Simulation summary

Crystal, Symmetry, Functional, Remark, Result
AgIn3P2Te2, P-4m2, a search for surface states (r2SCAN+rVV10), "a narrow gap among heavy atoms, without spin-orbit coupling", calculated energy depth to which empty surface states extend into the bandgap 0.00 eV; calculated in-gap extent of occupied surface states above the bulk VBM 0.00 eV; calculated portion of the bandgap spanned by surface states 0.00 eV
TaGeAs, No. 129, r2SCAN, -, ΔH_f -0.39 eV atom⁻¹
Cs6K6Ge8Ta6Si4O45, No. 143, r2SCAN, -, ΔH_f -2.46 eV atom⁻¹
Bi16Te23, No. 164, r2SCAN+rVV10, -, volume per atom 34.9 Å³ per atom
C54 TiGe2 (0 0 1), No. 70, r2SCAN, -, surface energy γ 1.64 J m-2
PrOs2 (0 1 1), No. 40, r2SCAN+rVV10, -, surface energy γ 2.02 J m-2
BaYAuTe3, No. 63, HSE06, -, calculated band gap E_g 1.18 eV
LaCeO2, No. 187, r2SCAN, -, largest local moment 1.06 Bohr magnetons; μ_0M 0.33 T; unsigned degree of spin polarisation at E_F 13 %; FM stabilisation energy against the most favourable competing order 14 meV per magnetic atom